Calculated properties

Task: estimate the HSE result for hexagonal UPt3 (0001) [No. 194] (7.4 Å film) (remark: doubtful).
Answer: electron work function 4.52 eV

Q: What does HSE give for the (10-10) surface of La6IrCo [R-3] (7.8 Å film)?
A: The electron work function is 2.67 eV.

Task: estimate the r2SCAN+D3(BJ) result for tetragonal Mg4CuZn (100) [No. 97] (16.4 Å film).
Answer: electron work function 3.52 eV

Task: estimate the GGA-PBEsol result for rhombohedral Y2BiTe (11-20) [No. 166] (6.6 Å film).
Answer: electron work function 3.50 eV

Task: estimate the r²SCAN result for tetragonal ZrMo4 (100) [No. 87] (10.7 Å film).
Answer: electron work function 4.28 eV

Q: What does rVV10 give for a freestanding sheet of rhombohedral RhMn3Te8 [No. 166] (1 layer)?
A: The electron work function is 4.85 eV.

Q: What does r²SCAN give for monoclinic CoTi2S4 (100) [No. 12] (11.0 Å film) (remark: doubtful)?
A: The electron work function is 3.28 eV.

Task: estimate the BLYP result for L21 Ni2CuSb (110) (6.3 Å film).
Answer: electron work function 4.13 eV

Q: What does GGA-PBEsol give for a (110) film of Ca2Sn2AsP (about 12 Å thick, with Sr for the outermost Ca)?
A: The electron work function is 3.61 eV.

Q: What does TASK give for a freestanding sheet of tetragonal Pd5SnTe2 [No. 139] (2 layers) (remark: doubtful)?
A: The electron work function is 4.31 eV.

Q: What does r²SCAN give for the (100) surface of Pd6CuAl2 [Fmmm] (8.0 Å film)?
A: The electron work function is 4.74 eV.

Task: estimate the r²SCAN result for monoclinic Ag2CuIn4 (110) [No. 12] (8.1 Å film).
Answer: electron work function 4.07 eV

Q: What does GGA-PBEsol give for a (10-11) film of PtAg2 (about 11 Å thick ({511} on the underlying cubic axes), with Cu for the outermost Ag)?
A: The electron work function is 4.93 eV.

Q: What does r²SCAN give for tetragonal Fe5Al4Si (110) [No. 123] (4.0 Å film) (remark: doubtful)?
A: The electron work function is 4.41 eV.

Task: estimate the optB88-vdW result for trigonal BaMgAu2Zn2 (10-10) [No. 164] (11.7 Å film).
Answer: electron work function 3.31 eV

Task: estimate the HSEsol result for tetragonal Fe2PdNi (100) [No. 139] (5.4 Å film) (remark: doubtful: the cells may be in different spin or electronic states, so their differences needn't come from the stated change).
Answer: electron work function 4.38 eV

Task: estimate the HSE result for tetragonal TiTaNbRu3 (110) [No. 99] (4.3 Å film).
Answer: electron work function 4.44 eV

Task: estimate the r2SCAN+rVV10+SOC result for tetragonal TiNb4Mo5 (110) [No. 123] (6.8 Å film).
Answer: electron work function 4.73 eV

Task: estimate the GGA-PBEsol result for a (110) film of HfPt2Au (about 12 Å thick, with Ag for the outermost Au).
Answer: electron work function 4.70 eV

Task: estimate the r2SCAN+rVV10 result for tetragonal Ti3Fe2Pd (110) [No. 123] (6.1 Å film).
Answer: electron work function 4.51 eV

Task: estimate the r²SCAN result for tetragonal Ir2Rh (001) [No. 141] (5.7 Å film).
Answer: electron work function 5.19 eV

Q: What does GGA-PBEsol give for the (10-10) surface of GdCuCd [P-62m] (19.2 Å film)?
A: The electron work function is 3.18 eV.

Q: What does BEEF-vdW give for tetragonal CeSi2 (110) [No. 141] (10.0 Å film)?
A: The electron work function is 3.90 eV.

Q: What does HSE give for tetragonal FeRh2Co (100) [No. 119] (7.3 Å film) (remark: doubtful)?
A: The electron work function is 4.35 eV.

Q: What does r²SCAN give for a slab cut parallel to the (110) plane of PdNi2Zn3 (about 8 Å thick, with Mn for the outermost Ni)?
A: The electron work function is 4.57 eV.

Q: What does HSE12s give for the (010) surface of CaYRhGa [Amm2] (8.1 Å film)?
A: The electron work function is 3.02 eV.

Q: What does r²SCAN give for the (110) surface of Nb5S2 [I4/mmm] (4.7 Å film)?
A: The electron work function is 3.97 eV.

Q: What does DFT-LDA give for tetragonal SrZn2AlSi (100) [No. 107] (10.6 Å film)?
A: The electron work function is 3.74 eV.

Q: What does PBEsol+D3(BJ) give for a slab cut parallel to the (100) plane of BaIn3Bi (about 7 Å thick)?
A: The electron work function is 3.60 eV.

Task: estimate the r2SCAN+D3(BJ) result for a freestanding sheet of tetragonal Ta3Te2 [No. 139] (2 layers).
Answer: electron work function 3.70 eV

Task: estimate the HSE result for orthorhombic Ru2AgCu3 (010) [No. 38] (3.8 Å film).
Answer: electron work function 4.22 eV

Q: What does SOGGA give for tetragonal Hf4NiAl (101) [No. 124] (8.1 Å film)?
A: The electron work function is 3.75 eV.